DFT results

Formula & Case & Theory & Remark & ΔEB(Zn 1s, initial state) with respect to the pristine-film Zn average [eV] & Initial-state ΔBE(Zn 1s) vs. the same atom without the defect [eV] \\
\hline
low-density non-crystalline InGaZnO4 (mass density 4.75 g/cm³) & Zn atom (bonded to 4 O; 3.36 Å from the defect) at an O vacancy holding one H (charge +1; as H on metal; the missing O was bonded to 1 In and 3 Zn; nearest metals Zn at 1.9 Å, In at 1.9 Å, Zn at 2.0 Å, Zn at 3.1 Å and Zn at 3.2 Å) & r2SCAN & not checked against measurements; a learned potential made the glass; without the cell's charged background, about 0.2 eV higher per unit of positive charge; with the core hole its sign may differ & -0.30 & -0.10 \\